Computed values

[HSE06 on r²SCAN geometries] 3C-SiC (F-43m) with As on 3.12% of the C sites (1.5×10²¹ cm⁻³), periodic array of neutral dopants, at the undoped r2SCAN lattice, no spin-orbit coupling (remark: not checked against measurements; the Fermi level is uncertain): E_F relative to the CB edge = 0.587 eV
[LAK on r²SCAN geometries] Si (Fd-3m) with Te on 3.12% of the Si sites (1.5×10²¹ cm⁻³), periodic array of neutral dopants, at the undoped r2SCAN lattice, no spin-orbit coupling (remark: not checked against measurements): E_F − E_CBM of the pure host at equal electron concentration with a homogeneous compensating background charge = 0.508 eV
[LAK on r²SCAN geometries] SiGe (F-43m) at a substitutional Bi doping level of 3.7×10²⁰ cm⁻³ (Si-site dopant fraction x = 1.56%), ordered alloy, periodic array of neutral dopants, at the undoped r2SCAN lattice, no spin-orbit coupling (remark: not checked against measurements): Fermi level relative to the conduction band minimum in the rigid-band model of the undoped host with the same number of electrons = 0.145 eV, electronic density of states at E_F from the undoped band structure, rigidly filled with the same number of conduction electrons = 3.9e+21 per eV per cm³
[HSE06 on r²SCAN geometries] Sb-substituted 3C-SiC (F-43m) at a doping level of 1.8×10²¹ atoms/cm³ (3.7% of Si lattice positions), periodic array of neutral dopants, at the undoped r2SCAN lattice, no spin-orbit coupling (remark: not checked against measurements): E_F relative to the CB edge = 0.741 eV
[TASK on r²SCAN geometries] InAs (F-43m) at a substitutional Si doping level of 5.6×10²⁰ cm⁻³ (In-site dopant fraction x = 3.12%), periodic array of neutral dopants, at the undoped r2SCAN+rVV10 lattice, no spin-orbit coupling (remark: not checked against measurements): Fermi level relative to the conduction band minimum in the rigid-band model of the undoped host with the same number of electrons = 1.256 eV, electronic density of states at E_F from the undoped band structure, rigidly filled with the same number of conduction electrons = 3.1e+21 per eV per cm³
[LAK on r²SCAN geometries] 3C-SiC (F-43m) with P on 0.926% of the Si sites (4.5×10²⁰ cm⁻³), periodic array of neutral dopants, at the undoped r2SCAN lattice, no spin-orbit coupling (remark: not checked against measurements): E_F − E_CBM of the pure host at equal electron concentration with a homogeneous compensating background charge = 0.296 eV
[TASK on r²SCAN geometries] InP (F-43m) with Se on 3.7% of the P sites (7.3×10²⁰ cm⁻³), periodic array of neutral dopants, at the undoped r2SCAN+rVV10 lattice, no spin-orbit coupling (remark: not checked against measurements; the Fermi level is uncertain; the sampled k-points may miss some valleys): E_F relative to the CB edge = 0.802 eV
[r2SCAN] 3C-SiC (F-43m) with Sb on 0.926% of the Si sites (4.5×10²⁰ cm⁻³), periodic array of neutral dopants, at the undoped r2SCAN lattice, no spin-orbit coupling (remark: not checked against measurements): Fermi level relative to the conduction band minimum in the rigid-band model of the undoped host with the same number of electrons = 0.305 eV, electronic density of states at E_F from the undoped band structure, rigidly filled with the same number of conduction electrons = 2.3e+21 per eV per cm³
[LAK on r²SCAN geometries] rhombohedral InGaZnO4 (R3m) with Nb substituting for 11.1% of the In (1.4×10²¹ dopants per cm³), crystal with Ga and Zn in separate layers, periodic array of neutral dopants, at the undoped r2SCAN lattice, site symmetry m, no spin-orbit coupling (remark: not checked against measurements; another form is close in energy, and other methods may prefer it): Fermi level relative to the conduction band minimum in the rigid-band model of the undoped host with the same number of electrons = 1.309 eV, electronic density of states at E_F from the undoped band structure, rigidly filled with the same number of conduction electrons = 2.1e+21 per eV per cm³
[TASK on r²SCAN geometries] GaAs (F-43m) with Te on 3.7% of the As sites (8.1×10²⁰ cm⁻³), periodic array of neutral dopants, at the undoped r2SCAN lattice, no spin-orbit coupling (remark: not checked against measurements; the sampled k-points may miss some valleys): E_F relative to the CB edge = 0.655 eV
[LAK on r²SCAN geometries] ZnO (P63mc) with Sc on 6.25% of the Zn sites (2.6×10²¹ cm⁻³), periodic array of neutral dopants, at the undoped r2SCAN lattice, no spin-orbit coupling (remark: not checked against measurements): E_F relative to the CB edge = 1.674 eV
[TASK on r²SCAN geometries] hexagonal SiC (4H, P6₃mc) containing 7.6×10²⁰ As atoms/cm³ in place of 1.56% of the Si atoms, periodic array of neutral dopants, site beside 4 C (quasi-cubic), at the undoped r2SCAN lattice, site symmetry 3m, no spin-orbit coupling (remark: not checked against measurements; another form is close in energy, and other methods may prefer it): E_F − E_CBM of the pure host at equal electron concentration with a homogeneous compensating background charge = 0.337 eV
[r2SCAN] N-doped 4H-SiC (P6₃mc, 1.3×10²¹ cm⁻³, 2.78% of C sites substituted), periodic array of neutral dopants, site beside 4 Si (hexagonal), at the undoped r2SCAN lattice, site symmetry 3m, no spin-orbit coupling (remark: not checked against measurements; another form is close in energy, and other methods may prefer it): E_F relative to the CB edge = 0.325 eV
[LAK on r²SCAN geometries] P-4m2 phase of Si3Ge with tellurium substituted for 6.25% of its germanium atoms (7.5×10²⁰ dopants per cm³), ordered alloy, periodic array of neutral dopants, at the undoped r2SCAN lattice, no spin-orbit coupling (remark: not checked against measurements; the sampled k-points may miss some valleys): E_F − E_CBM of the pure host at equal electron concentration with a homogeneous compensating background charge = 0.492 eV
[TASK on r²SCAN geometries] β-Ga2O3 (C2/m) with Ge on 1.67% of the Ga sites (6.3×10²⁰ cm⁻³), periodic array of neutral dopants, site beside 4 O, at the undoped r2SCAN lattice, site symmetry m, no spin-orbit coupling (remark: not checked against measurements; another form is close in energy, and other methods may prefer it): Fermi level relative to the conduction band minimum in the rigid-band model of the undoped host with the same number of electrons = 0.773 eV, electronic density of states at E_F from the undoped band structure, rigidly filled with the same number of conduction electrons = 1.4e+21 per eV per cm³
[r2SCAN] InGaZnO4 (R3m) with Sn on 11.1% of the In sites (1.4×10²¹ cm⁻³), crystal with Ga and Zn in separate layers, periodic array of neutral dopants, at the undoped r2SCAN lattice, no spin-orbit coupling (remark: not checked against measurements): E_F − E_CBM of the pure host at equal electron concentration with a homogeneous compensating background charge = 1.344 eV